crystal & symmetry & case & theory & remark & density of states within about 0.4 eV of the Fermi level [states/eV per atom] \\
\hline
La2ScPt4Al3 & P-4m2 & neutral Pt vacancy (site 1 of 3), 30-atom cell & PBEsol & - & 0.722 \\
rock-salt TiC & No. 225 & Ge-on-Ti substitution (Ge$_{\mathrm{Ti}}$), 1 of 16 replaced & rev-vdW-DF2 & - & 0.182 \\
TiSi$_2$ & No. 153 & Mn-on-Ti substitution (Mn$_{\mathrm{Ti}}$), 1 of 9 replaced & LDA & - & 0.397 \\
B8 AlAs & - & Re-on-Al substitution (Re$_{\mathrm{Al}}$), 1 of 36 replaced & HSE06 & doubtful & 0.207 \\